DFT results

formula & space group & method & magnitude of the valence-band spin splitting [meV] & valence-band spin-splitting coefficient α [eV Å] & spin splitting of the conduction band [meV] & conduction band spin splitting parameter α$_{c}$ [eV Å] \\
\hline
LiYF4 & I41/a & r2SCAN with spin–orbit coupling & 0.00 & 0.00 & 0.00 & 0.00 \\